With rev-vdW-DF2, we obtain for the transition state for diffusion of B into the Si-terminated NiSi2(111) surface (2.0 B atoms/nm², between its most stable site up to 2.58 Å deep and that 2.58 to 5.16 Å deep) (remark: the saddle leads to a state with a displaced host atom) a height of B relative to the top atomic plane of the clean surface of -2.83 angstrom, a r(B–nearest Si) of 1.89 angstrom, a r(B–nearest Ni) of 2.06 angstrom and an atoms-in-molecules (AIM) charge of boron of -1.18 e.